Simulation summary

Formula, System, Functional, Remark, ¹¹⁵In quadrupolar coupling constant C_Q [MHz]
a-InGaZnO₄ at a low density of 5.24 g/cm³, "In atom (bonded to 4 O; 3.97 Å from the defect) at an O vacancy holding one H (charge +1; as H on metal; the missing O was bonded to 2 Ga and 1 Zn; nearest metals Ga at 1.8 Å, Ga at 2.1 Å, Zn at 2.7 Å, In at 3.6 Å and In at 3.9 Å)", LAK on r2SCAN geometries, "such values missed their lab check, which had only other elements; a learned potential made the glass", 276